mBEEF gives Fr2Cu2TiTe4 (No. 21) a CBM effective mass of 0.94 m₀.